When GaN(10-10) with NH₂ singly capping each uppermost Ga and H singly capping each uppermost N, 1.0 NH₂ per nm² of which are substituted by F (0.99 nm² cell) is calculated with r²SCAN+rVV10 (remark: from a provisional projection), the mean F-Ga ICOHP (added F bonded to 1 Ga) is -6.46 eV and the mean F-Ga bond order ICOBI (added F bonded to 1 Ga) is 0.58.